Computed values

According to DFT (r2SCAN), sigma-5 (310)[001] symmetric tilt grain boundary in fcc Ir with Cl impurity (substitutional at the most open Ir site, one solute per 0.94 nm²) (remark: this method missed its lab check) has a ΔE_seg (bulk Ir substitutional reference, negative = exothermic segregation) of -2.32 eV. According to DFT (r2SCAN), Al at the Ir/β-Si3N4 coincidence phase boundary, (111) plane of Ir against (0001) plane of β-Si3N4 (areal solute density 1/1.60 nm⁻², commensurate 25:3 surface cells, θ = 30°, ε(Si3N4) = 3.2%, 3.2%) (remark: not checked against measurements; an idealized interface, with no sites tried inside the Si3N4) has a minimum segregation energy over all sites, relative to a substitutional site in bulk Ir (negative if bound) of -0.68 eV. At the DFT (PBEsol) level, Cu segregant at the O-terminated Ir(111)/SiO2(0001) coincidence interface (SiO2 as α-quartz) (areal solute density 1/0.83 nm⁻², commensurate 13:4 surface cells, θ = 13.9°, ε(SiO2) = -0.4%, -0.4%) (remark: not checked against measurements; an idealized interface, with no sites tried inside the SiO2; the partner has distorted) shows a minimum segregation energy over all sites, relative to a substitutional site in bulk Ir (negative if bound) of -0.98 eV. At the DFT (PBEsol) level, Ti at the Ir/TiN coincidence interface (Ir(111) ∥ TiN(111), Ti-terminated) (areal solute density 1/1.02 nm⁻², commensurate 16:13 surface cells, θ = 13.9°, ε(TiN) = 0.8%, 0.8%) (remark: not checked against measurements; an idealized interface, with no sites tried inside the TiN) shows a minimum segregation energy over all sites, relative to a substitutional site in bulk Ir (negative if bound) of 0.14 eV.